PBEsol run on Mg2Cd5Se2Te5 [R3m] finished: directionally averaged hole effective mass (harmonic mean) = 0.203 m_e
PBEsol run on CdGaAlSe3Te [P1] finished: directionally averaged hole effective mass (harmonic mean) = 0.316 m_e, Hill shear modulus = 18.92 GPa, E_Hill = 48.02 GPa, Voigt-Reuss-Hill Poisson ratio ν_VRH = 0.269, speed of sound (longitudinal, polycrystalline) = 3.444 km/s
optB88-vdW run on C2 I4 O2 Pt2 [C2/c, No. 15], -1.5% biaxial strain in the (001) plane (remark: doubtful) finished: directionally averaged hole effective mass (harmonic mean) = 2.177 m_e
LDA run on Zn5SeTe4 [Cm] finished: directionally averaged hole effective mass (harmonic mean) = 0.195 m_e